Simulation summary

ordered Ge0.3125Si0.6875 [Pm, No. 6], neutral Si_Ge (site 2 of 5), 32-atom cell, Ge-rich; LDA (remark: doubtful: it includes the strain energy of another functional's geometry); formation energy: 0.0 eV
Ag2 Au3, (001) film, about 7 Å thick ({110} on the underlying cubic axes), with Zn for the outermost Ag; PBE; DOS within ~0.2 eV of EF: 0.426 states/eV per atom
silicon-III (001) surface, 13.3 Å film, hydrogen-capped; PET-OMat-S (machine-learned potential); excess energy per unit surface area vs. the bulk and free H2 molecules: 0.025 J/m²
ordered Ga0.25Al0.75N [Cm, No. 8], neutral V_N (site 6 of 8), 32-atom cell; LDA (remark: doubtful); net μ_spin per cell: 0.013 μB; highest spin magnetic moment among all atomic sites: 0.003 μB